Computed values

[DFT-PBEsol] polar orthorhombic (Pca21) HfO2 with Sr on 6.25% of the cation sites and Mo on 6.25% of the cation sites, stress-free, one quasi-random Hf28Sr2Mo2O64 cell, single domain, axis 1 the long one and 3 along the polarization as counted from fluorite (remark: not checked against measurements): effective piezoelectric coefficient d33,f of a clamped film along c = -4.92 pm/V
[DFT-r2SCAN] ZrO2:(La,Mo) in the polar Pca2₁ phase, on 12.5% and 6.25% of cation sites respectively, zero stress, single Zr26La4Mo2O64 SQS, single domain, axis 1 ∥ long axis, axis 3 ∥ P (fluorite reference) (remark: not checked against measurements): effective piezoelectric coefficient d33,f of a clamped film along c = -7.92 pm/V